{"compound": "transition state for gas-phase ligand exchange between MoOCl4 and GeH4 to give MoH(O)Cl3 and GeH3Cl", "system": "singlet path", "method": "ωB97X-D3(BJ)", "Ge-Cl distance (forming bond) [Å]": 2.59, "Ge-Cl Mayer bond order (forming bond)": 0.38}